First-principles data

According to DFT-PBEsol, a (100) slab of CdO (P42/mnm) (9.2 Å slab) has a nearest-neighbor distance averaged over all atoms of 2.119 Å, a slab thickness between the outermost nuclei of 6.885 Å and a min. internuclear distance of 2.080 Å.

According to revPBE, the (11-20) surface of Ga2PAs (P3m1) (7.8 Å film) has a CBM depth below vacuum of 3.55 eV.

At the DFT-r2SCAN level, Ca3Ag3SbP2 (P-62m) shows an E_form of -0.83 eV per atom.

According to DFT-r2SCAN, a (100) slab of ordered Ge0.5SiSn0.5C (I-4m2) (3.5 Å slab) has a nearest-neighbor distance averaged over all atoms of 1.954 Å, a slab thickness between the outermost nuclei of 5.729 Å and a min. internuclear distance of 1.769 Å.

At the DFT-PBEsol level, a (110) slab of MnCoPdNi (Pmm2) (8.5 Å slab) shows an E_surf of 1.95 J m⁻².

At the DFT-PBEsol level, neutral Cu in an interstitial position in Cd2HgZn3Te6 (P3m1) (36-atom simulation cell, with respect to the elemental phases) (remark: doubtful) shows a formation energy of 1.69 eV.

At the DFT-PBEsol level, a neutral Cu vacancy in MgCuSb (I-4m2) (under -1.5% of biaxial strain in the (001) plane, 24-atom cell) shows a density of states N(E) averaged over approximately E_F ± 0.4 eV of 0.166 states/eV per atom.

According to HSE06+D3(BJ), a sheet of Sb4Se3Te3 (Cm) (1 layer) (remark: doubtful) has a CBM depth below vacuum of 4.57 eV.

At the DFT-r2SCAN level, a (110) slab of Ti2CoAl3 (P4mm) (4.1 Å slab) (remark: doubtful: it includes the strain energy of another functional's geometry) shows an E_surf of 1.72 J m⁻².

According to PBE+D3, a sheet of α-SnO (P4/nmm) (2 layers) has a cleaving energy of 0.44 J m⁻².

At the DFT-PBEsol level, Ag at the Cu position (site 1 of 3) in ordered Zr0.5Ti0.5Cu (Cm) (1 out of 12) shows a density of states N(E) averaged over approximately E_F ± 0.4 eV of 1.077 states/eV per atom.

At the DFT-PBE level, Ni at the Pd position in ThCr2Si2-type LaPd2As2 (1 out of 10) shows a density of states N(E) averaged over approximately E_F ± 0.4 eV of 0.392 states/eV per atom.

According to DFT-PBEsol, ordered CsAuI1.5Br1.5 (Fmm2) has an average volume per atom of 36.2 Å^3/atom.

At the MACE-MPA-0 (machine-learned potential) level, a (11-20) slab of 2H delafossite CuGaO2 (5.9 Å slab) shows an E_surf of 0.82 J m⁻².

According to DFT-PBEsol, B at the C position in ordered Si1.5Ge0.5C (I-4m2) (1 out of 10) has a lattice constant a of 3.254 Å, a unit-cell parameter c of 15.02 Å, a ⟨d_NN⟩ (dopant site, 4-fold coordination) of 1.974 Å and a volume change per atom of 1.217 %.

At the DFT-PBE level, the (001) surface of rock-salt InN (Fm-3m) (4.7 Å film) shows a density of states N(E) averaged over approximately E_F ± 0.2 eV of 0.101 states/eV per atom.

According to DFT-PBEsol, In4GaPAs4 (Imm2) has a bulk modulus of 60 GPa.

According to DFT-PBEsol, a neutral Al vacancy (site 5 of 5) in GaAl5P6 (P3m1) (36-atom cell) (remark: doubtful: the moment doesn't fit the electron count, so bands are partly filled on this k-mesh) has a net spin magnetic moment per cell of 0.750 μB and a highest spin moment of any atom of 0.201 μB.

According to DFT-PBEsol, N at the S position in ordered InSe0.5S0.5 (Pmn21) (12.5% N doping) has a lattice constant a of 3.974 Å, a unit cell dimension b of 10.88 Å, a unit-cell parameter c of 4.356 Å, a ⟨d_NN⟩ (dopant site, 3-fold coordination) of 2.120 Å and a volume change per atom of -2.989 %.

According to DFT-r2SCAN, a neutral lattice vacancy (site 1 of 3) in open-framework Si (Si24) (supercell of 60 atoms) (remark: doubtful: the moment doesn't fit the electron count, so bands are partly filled on this k-mesh) has a calculated energy gap between occupied and unoccupied states of 0.000 eV.

According to PET-OMAD-S (machine-learned potential), a (111) slab of antifluorite Ir2P (6.5 Å slab) has an E_surf of 2.28 J m⁻².

At the DFT-PBEsol level, F at the O position in rutile-type RhO2 (12.5% F doping) (remark: doubtful: the average over energy may be far from the value at the Fermi level itself, and can even change the other way) shows a density of states N(E) averaged over approximately E_F ± 0.4 eV of 0.554 states/eV per atom.

At the DFT-HSE06 level, a (010) slab of YSc2InAlN5 (Imm2) (9.2 Å slab) shows a CBM depth below vacuum of 2.34 eV.

According to r2SCAN+rVV10, an atomically thin sheet of Hf4P2Se3SCl2 (remark: doubtful) has a VBM depth below vacuum of 5.50 eV.

At the MACE-MPA-0 (machine-learned potential) level, the (100) surface of FeCoNi (I4mm) (3.7 Å film) shows an E_surf of 2.43 J m⁻².

According to DFT-PBE, the (11-20) surface of FePt2Ni4 (R-3m) (4.0 Å film) has an E_surf of 1.96 J m⁻².

At the DFT-r2SCAN level, the (100) surface of WRuO4 (Cmmm) (10.1 Å film) (remark: doubtful: it includes the strain energy of another functional's geometry) shows an E_surf of 1.77 J m⁻².

At the HSE06@PBE level, an atomically thin sheet of CdI2-type MgI2 (N = 3 layers) shows a VBM depth below vacuum of 6.97 eV.

At the MACE-MPA-0 (machine-learned potential) level, a sheet of Ge4SeS3 shows a maximum phonon frequency at Γ (simulation cell) of 289.6 cm^-1 and a mixing enthalpy ΔH_mix with respect to GeSe and GeS in the same 2D structure of 3.197 meV atom⁻¹.

At the DFT-PBE level, Al at the Si position (site 4 of 4) in IrPt2PdSi4 (Pm) (6.25% Al doping) shows a lattice constant a of 5.571 Å, a unit cell dimension b of 3.559 Å, a unit-cell parameter c of 6.081 Å, a ⟨d_NN⟩ (dopant site, 8-fold coordination) of 2.630 Å and a volume change per atom of 0.258 %.

At the DFT-PBEsol level, Ge at the In position in AgCuIn4 (I422) (6.25% Ge doping) shows a density of states N(E) averaged over approximately E_F ± 0.4 eV of 0.359 states/eV per atom.

At the MACE-MPA-0 (machine-learned potential) level, a (010) slab of Ta4V (Fmmm) (9.2 Å slab) shows an E_surf of 2.17 J m⁻².